- interstitial oxygen near the interface between amorphous HfO<sub>2</sub> and the underlying amorphous SiO<sub>2</sub>, site in a-SiO<sub>2</sub> at 4.0 Å from interface no. 1, bound to 2 O in the +2 state and to 3 Hf in the -2 state: TASK (remark: one site in one model; shallow levels aren't counted; the defect moves or rebonds away from this site; its depth differs with its charge) stable charge with the Fermi level at the VBM of amorphous HfO2 1 e, stable charge with the Fermi level at the CBM of amorphous HfO2 -2 e